First-principles data

Compound; Case; Method; Remark; Result
a free-standing (100) film of 6 cation layers cut from polar orthorhombic (Pca21) ZrO2; polar axis c, with 2 × (O replaced by NH) on each face per 26 Å² cell; r2SCAN+rVV10; "not checked against measurements; the bare film is only metastable"; ΔE_rxn of the bare slab with NH3, evolving H2O, per O exchanged for NH (negative if exothermic) 1.107 eV
antipolar Pbca HfO2 (010) slab in vacuum (6 cation layers); Miller indices referred to a 10.0 × 5.2 × 5.0 Å cell, 5 H2O adsorbed per 50 Å² surface cell on each side; PBEsol on r2SCAN+rVV10 geometries; "the same calculation in r2SCAN+rVV10 missed its lab check; the bare film is only metastable"; adsorption energy per H2O relative to the bare film (negative if favorable) -1.340 eV